{"compound": "(110) Au₅Ga₂Ge₂ surface", "space_group": "C2/m, #12", "system": "film thickness 10.5 Å", "method": "DFT-r2SCAN", "E_surf [J/m^2]": 0.60}
{"compound": "(100) Y₂HfRh₂ surface", "space_group": "P4/mbm, #127", "system": "film thickness 13.9 Å", "method": "vdW-DF-cx", "remark": "doubtful: it includes the strain energy of another functional's geometry", "E_surf [J/m^2]": 2.15}
{"compound": "Zr2Co2Al", "space_group": "Immm", "system": "(100) surface, 6.0 Å film", "method": "DFT-HSE06", "remark": "doubtful: it includes the strain energy of another functional's geometry", "E_surf [J/m^2]": 2.07}
{"compound": "Hf2ZrNi", "space_group": "P4/mmm", "system": "(110) surface, 8.9 Å film", "method": "HSE12", "remark": "doubtful: it includes the strain energy of another functional's geometry", "E_surf [J/m^2]": 1.64}
{"compound": "(100) BaCa₃Pd surface", "space_group": "I4mm, #107", "system": "film thickness 8.6 Å", "method": "r2SCAN+SOC", "remark": "doubtful: it includes the strain energy of another functional's geometry", "E_surf [J/m^2]": 0.47}
{"compound": "(100) SrAg₅In surface", "space_group": "I4̄m2, #119", "system": "film thickness 10.8 Å", "method": "HSEsol", "remark": "doubtful: it includes the strain energy of another functional's geometry", "E_surf [J/m^2]": 0.89}
{"compound": "BaIr4In6", "space_group": "I-42m", "system": "(100) surface, 10.5 Å film", "method": "DFT-r2SCAN", "E_surf [J/m^2]": 1.35}
{"compound": "(112̄0) Sr₂PdAl surface", "space_group": "R3m, #160", "system": "film thickness 13.1 Å", "method": "DFT-HSE06", "remark": "doubtful: it includes the strain energy of another functional's geometry", "E_surf [J/m^2]": 0.60}
{"compound": "Ca2AgGaN", "space_group": "P21/m", "system": "(010) surface, 7.2 Å film", "method": "DFT-HSE06", "remark": "doubtful: it includes the strain energy of another functional's geometry", "E_surf [J/m^2]": 0.92}
{"compound": "(010) CaP₄ surface", "space_group": "P2₁/c, #14", "system": "film thickness 10.3 Å", "method": "DFT-PBEsol", "E_surf [J/m^2]": 0.80}
{"compound": "Pt3Ag2", "space_group": "R-3m", "system": "(10-11) surface, 9.6 Å film", "method": "DFT-PBEsol", "E_surf [J/m^2]": 1.83}
{"compound": "(110) BaSrCdPBi surface", "space_group": "Cmc2₁, #36", "system": "film thickness 13.3 Å", "method": "DFT (LDA)", "remark": "doubtful: it includes the strain energy of another functional's geometry", "E_surf [J/m^2]": 0.81}